DFT results

- Mg2Pd2Al (No. 71): r²SCAN electrical resistivity at 300 K 11.2 micro-ohm cm
- PdPtNi2Ge2 (P4mm): PBEsol electrical resistivity at 300 K 14.6 micro-ohm cm
- SrMg2La (No. 123): PBEsol electrical resistivity at 300 K 53.6 micro-ohm cm
- TaPt3 (No. 123): r²SCAN electrical resistivity at 300 K 11.8 micro-ohm cm
- Mg2In (No. 59): PBEsol electrical resistivity at 300 K 9.2 micro-ohm cm
- TaWMo2N4 (No. 164), at a pressure of 12 GPa: PBEsol electrical resistivity at 300 K 12.3 micro-ohm cm
- HfPd2Cu (I4/mmm): r²SCAN electrical resistivity at 300 K 10.5 micro-ohm cm
- AuGeP2 (No. 122): PBEsol electrical resistivity at 300 K 49.3 micro-ohm cm
- WPtCu (No. 187): PBEsol (remark: doubtful: the k-mesh, or the interpolation on it, may be too coarse) electrical resistivity at 300 K 15.3 micro-ohm cm
- SrPdSb (P63/mmc): r²SCAN electrical resistivity at 300 K 32.9 micro-ohm cm
- Mo3N (R-3c), on the lattice of Ti3N: PBEsol electrical resistivity at 300 K 42.8 micro-ohm cm
- SrTi2Pt2 (No. 139): PBEsol electrical resistivity at 300 K 20.8 micro-ohm cm
- SrCa (R-3m): r²SCAN electrical resistivity at 300 K 14.6 micro-ohm cm
- BaAuSi (No. 51): r²SCAN electrical resistivity at 300 K 32.6 micro-ohm cm
- Cu2GaAl2 (P-3m1): PBEsol electrical resistivity at 300 K 8.9 micro-ohm cm
- CTi2 (No. 164): PBEsol electrical resistivity at 300 K 21.6 micro-ohm cm